Relaxed structures from a DFT study of P on Te's site next to interstitial H in ZnTe (F-43m)

They can include metastable forms and reference structures, such as a clean host or a free molecule. Learned potentials proposed many of the starting structures, and made any amorphous part.

A periodic cell (HPTe127Zn128, charge -2), relaxed in r2SCAN:
257
Lattice="-12.2279 12.2279 12.2279 12.2279 -12.2279 12.2279 12.2279 12.2279 -12.2279" pbc="T T T"
Zn 9.178 12.233 -9.176
Te 7.654 13.763 -7.653
Te 13.756 7.646 -7.633
Te 10.696 10.699 -7.64
Zn 6.103 6.123 -6.102
Zn 12.222 6.12 -6.1
Zn 9.159 9.177 -6.103
Zn 6.122 12.242 -6.119
Te 7.625 4.591 -4.568
Te 4.577 7.65 -4.579
Te 16.812 7.638 -4.59
Te 10.694 7.653 -4.572
Te 7.63 10.701 -4.575
Te 4.616 13.77 -4.599
Te 7.638 16.815 -4.583
Te 4.587 19.86 -4.58
Zn 15.283 6.104 -3.067
Zn 9.16 12.241 -3.057
Zn 6.094 3.068 -3.039
Zn 9.159 6.122 -3.047
Zn 3.03 6.162 -3.018
Zn 6.078 9.192 -3.024
Zn 12.224 9.18 -3.048
Zn 6.058 15.36 -3.006
Zn 3.139 18.273 -3.002
Te 1.529 1.532 -1.524
Te 7.637 1.529 -1.528
Te 19.875 1.532 -1.528
Te 4.572 4.602 -1.518
Te 10.697 4.586 -1.529
Te 16.814 4.584 -1.529
Te 7.633 7.649 -1.523
Te 13.758 7.641 -1.532
Te 1.532 7.701 -1.497
Te 4.545 10.689 -1.497
Te 10.694 10.706 -1.525
Te 7.635 13.768 -1.545
Te 1.544 19.856 -1.543
Te 4.489 16.708 -1.425
Zn 6.062 18.282 -0.087
Zn 0.004 -0.001 0.003
Zn 18.341 0.004 -0.003
Zn 3.045 3.075 0.011
Zn 9.162 3.062 0.002
Zn 15.285 3.054 -0.005
Zn 6.083 6.148 0.022
Zn 12.23 6.111 -0.001
Zn -0.001 6.167 -0.001
Zn 9.167 9.17 0.009
Zn 6.113 12.223 -0.027
Zn 9.152 15.281 -0.002
Zn 3.056 21.379 0
Zn 2.875 9.354 0.173
Zn 2.511 14.704 0.517
Zn 0.628 12.509 0.614
Te 13.755 -1.527 1.528
Te 19.868 -1.524 1.528
Te -1.523 1.535 1.525
Te 4.579 1.53 1.524
Te 10.696 1.53 1.527
Te 16.818 1.534 1.529
Te 1.526 4.608 1.53
Te 7.633 4.595 1.525
Te 13.758 4.582 1.528
Te 10.704 7.637 1.529
Te -1.496 7.7 1.533
Te 4.553 7.684 1.514
Te 7.641 10.686 1.529
H 1.503 13.737 1.463
Te 10.694 13.757 1.53
Te 7.626 16.815 1.516
Te 1.53 22.922 1.529
P 1.596 10.651 1.59
Te 4.64 13.639 1.61
Te 1.468 16.872 1.585
Zn 0.179 9.355 2.87
Zn 2.963 11.964 2.939
Zn -3.016 6.161 3.032
Zn 6.111 15.266 3.046
Zn 18.337 -3.052 3.06
Zn 3.057 -0.002 3.057
Zn 9.17 -0.006 3.057
Zn 15.287 0.003 3.06
Zn 0.005 3.076 3.052
Zn 6.107 3.062 3.054
Zn 12.23 3.052 3.061
Zn 18.354 3.073 3.052
Zn 9.174 6.106 3.062
Zn 15.292 6.113 3.056
Zn 3.061 6.154 3.062
Zn 6.097 9.156 3.067
Zn 12.23 9.172 3.056
Zn -3.054 12.22 3.065
Zn 9.159 12.219 3.053
Zn -0.044 15.286 3.097
Zn -3.06 18.337 3.068
Zn 3.068 18.349 3.056
Zn -0.002 21.393 3.059
Te -1.487 10.692 4.543
Te 1.55 13.71 4.542
Te 19.863 -4.581 4.59
Te 4.586 -1.532 4.584
Te 10.696 -1.532 4.585
Te 16.813 -1.527 4.588
Te 1.528 1.532 4.581
Te 7.632 1.526 4.575
Te 13.757 1.526 4.587
Te -1.526 4.599 4.581
Te 4.582 4.592 4.582
Te 10.702 4.58 4.588
Te 16.819 4.589 4.585
Te 7.65 7.633 4.588
Te 13.76 7.645 4.581
Te -4.575 7.65 4.578
Te 1.512 7.681 4.553
Te 4.599 10.668 4.622
Te 10.7 10.698 4.587
Te -4.594 13.753 4.597
Te 7.651 13.752 4.596
Te -1.559 16.831 4.634
Te 4.579 16.798 4.581
Zn 12.218 -6.106 6.123
Zn 3.054 -3.055 6.117
Zn 9.165 -3.067 6.119
Zn 15.269 -3.059 6.113
Zn 0 0.005 6.111
Zn 6.12 -0.009 6.118
Zn 12.233 -0.007 6.128
Zn 9.169 3.039 6.111
Zn -3.057 3.075 6.112
Zn 3.059 3.063 6.112
Zn 15.289 3.054 6.123
Zn -6.099 6.125 6.112
Zn 0.019 6.145 6.083
Zn 6.118 6.107 6.118
Zn 12.243 6.107 6.116
Zn 3.061 9.141 6.11
Zn -3.019 9.192 6.075
Zn 9.174 9.163 6.118
Zn -6.118 12.23 6.121
Zn 0.007 12.243 6.078
Zn 6.112 12.214 6.112
Zn 3.029 15.24 6.077
Zn -3.078 15.285 6.135
Zn 9.173 15.279 6.117
Zn 6.104 18.327 6.102
Te 10.702 -4.577 7.649
Te 13.746 -1.556 7.635
Te 1.527 -1.523 7.646
Te 7.647 -1.53 7.645
Te -1.529 1.533 7.637
Te 4.586 1.528 7.639
Te 10.673 1.508 7.631
Te 1.526 4.594 7.633
Te 7.646 4.577 7.643
Te 13.771 4.598 7.64
Te -1.524 7.648 7.632
Te 10.705 7.636 7.644
Te -4.574 10.696 7.629
Te 1.527 10.696 7.631
Te -1.53 13.751 7.64
Te 4.585 13.754 7.639
Te 1.531 16.802 7.632
Te 7.642 16.811 7.64
Te 13.758 -7.624 7.656
Te 4.589 7.626 7.657
Te 7.652 10.696 7.651
Te -7.65 13.759 7.651
Zn 15.321 -0.021 9.125
Zn 12.219 3.05 9.13
Zn 12.228 -9.158 9.179
Zn 9.169 -6.106 9.166
Zn 6.122 -3.064 9.165
Zn 12.161 -3.009 9.241
Zn 9.235 -0.088 9.228
Zn 3.063 0.001 9.174
Zn 6.127 3.04 9.177
Zn -0.002 3.066 9.164
Zn -3.058 6.123 9.157
Zn 3.06 6.101 9.178
Zn 9.182 6.098 9.177
Zn -6.103 9.164 9.157
Zn 0.004 9.176 9.159
Zn 6.118 9.164 9.172
Zn 12.24 9.157 9.176
Zn -9.173 12.225 9.178
Zn -3.059 12.229 9.165
Zn 3.053 12.219 9.156
Zn 9.178 12.224 9.177
Zn -0.005 15.283 9.162
Zn 6.111 15.281 9.163
Te 13.72 1.458 10.547
Te 10.705 -7.627 10.703
Te 7.644 -4.584 10.699
Te 4.592 -1.528 10.698
Te 1.527 1.532 10.696
Te 7.654 1.509 10.686
Te -1.535 4.585 10.696
Te 4.591 4.574 10.704
Te 10.705 4.571 10.697
Te -4.588 7.636 10.696
Te 1.527 7.64 10.698
Te 7.647 7.636 10.701
Te -7.641 10.691 10.696
Te -1.531 10.697 10.698
Te 4.586 10.699 10.698
Te 10.706 10.693 10.703
Te 1.528 13.754 10.694
Te 10.788 -1.447 10.802
Zn 9.177 -9.157 12.224
Zn 6.123 -6.109 12.221
Zn 3.063 -3.056 12.224
Zn 9.234 -3.023 12.156
Zn -0.004 0.005 12.229
Zn 6.137 -0.005 12.234
Zn 3.061 3.049 12.232
Zn 9.179 3.029 12.227
Zn -0.006 6.111 12.223
Zn 6.119 6.107 12.234
Zn 12.225 6.121 12.214
Zn -3.065 9.162 12.219
Zn 3.055 9.17 12.225
Zn 9.168 9.171 12.232
Zn -6.12 12.224 12.226
Zn -0.003 12.228 12.224
Te 7.656 -1.542 13.745
Te -7.628 7.63 13.741
Te 7.659 -7.624 13.757
Te 4.588 -4.585 13.754
Te 1.53 -1.525 13.754
Te 4.59 1.524 13.759
Te 10.667 1.533 13.786
Te 1.526 4.58 13.753
Te 7.647 4.58 13.756
Te -1.534 7.638 13.754
Te 4.585 7.642 13.755
Te 10.69 7.644 13.758
Te -4.588 10.697 13.753
Zn 6.129 -3.048 15.273
Zn 3.061 0 15.291
Zn -0.007 3.056 15.287
Zn 6.119 3.055 15.29
Zn -3.073 6.099 15.272
Zn 3.054 6.109 15.282
Zn -6.121 9.158 15.274
Zn -0.007 9.169 15.284
Te 4.587 -1.533 16.816
Te 1.529 1.533 16.818
Te -1.531 4.587 16.815
Te 4.584 4.587 16.816
Te -4.59 7.636 16.809
Te 1.524 7.634 16.804
Zn 3.066 -3.067 18.349
Zn 0.001 -0.002 18.344
Zn 3.051 3.069 18.355
Te 1.53 -1.531 19.871
Te -1.521 1.53 19.878
